{"formula": "maricite-type AgMgVO4", "xc": "r2SCANh", "formation energy from the elements [eV atom⁻¹]": -2.24}
{"formula": "Sr3Sn4Se7", "sg": "No. 1", "xc": "r2SCAN", "formation energy from the elements [eV atom⁻¹]": -1.25}
{"formula": "caesium nitrite (CsNO2)", "sg": "No. 8", "xc": "r2SCAN+rVV10", "formation energy from the elements [eV atom⁻¹]": -1.02, "observed": "CsNO2 (Pm-3m): formation enthalpy -369.45 kJ/mol (298.15 K)"}
{"formula": "pyrite-type platinum diphosphide", "xc": "r2SCAN", "formation energy from the elements [eV atom⁻¹]": -0.79}
{"formula": "SrPr3Ni4", "sg": "No. 11", "xc": "r2SCAN", "formation energy from the elements [eV atom⁻¹]": -0.16}
{"formula": "actinium trichloride (AcCl3)", "sg": "No. 176", "xc": "r2SCAN", "formation energy from the elements [eV atom⁻¹]": -2.89}
{"formula": "NdRh2In7", "sg": "No. 123", "xc": "r2SCAN", "formation energy from the elements [eV atom⁻¹]": -0.41}
{"formula": "Cd2Ge5Se12", "sg": "No. 82", "xc": "r2SCAN+rVV10", "formation energy from the elements [eV atom⁻¹]": -0.38}
{"formula": "orthorhombic samarium orthoaluminate", "xc": "r2SCAN", "formation energy from the elements [eV atom⁻¹]": -3.61, "observed": "formation enthalpy -1790 kJ/mol (perovskite, 298 K)"}
{"formula": "Ni13Sn3Te2", "sg": "No. 139", "xc": "r2SCAN", "formation energy from the elements [eV atom⁻¹]": -0.09}
{"formula": "Y2Ru2Al", "sg": "No. 139", "xc": "r2SCAN", "formation energy from the elements [eV atom⁻¹]": -0.34}
{"formula": "HeTi8C4", "sg": "No. 166", "xc": "r2SCAN", "formation energy from the elements [eV atom⁻¹]": -0.47}
{"formula": "Mn4Cu3As4", "sg": "Pm", "xc": "r2SCAN", "formation energy from the elements [eV atom⁻¹]": -0.27}
{"formula": "zinc blende beryllium sulphide", "xc": "r2SCAN+rVV10", "formation energy from the elements [eV atom⁻¹]": -1.24, "observed": "formation enthalpy -56.1 kcal/mol (sphalerite, powder)"}
{"formula": "indium(III) arsenate (InAsO4)", "sg": "No. 13", "xc": "r2SCAN+rVV10", "formation energy from the elements [eV atom⁻¹]": -1.61, "observed": "InAsO4 (phase not stated): formation enthalpy -233.8 kcal/mol (298 K)"}
{"formula": "ScAs", "sg": "P63/mmc", "xc": "r2SCAN+rVV10", "formation energy from the elements [eV atom⁻¹]": -1.37, "observed": "ScAs (Fm-3m): formation enthalpy -268 kJ/mol (298 K)"}